Computed values

- monoclinic Ca13Al14 [C2/m], face: (1 0 -1): DFT-r2SCAN surface energy of the lowest termination of (10−1) 0.67 J/m², work function of the lowest termination of (10−1) 2.86 eV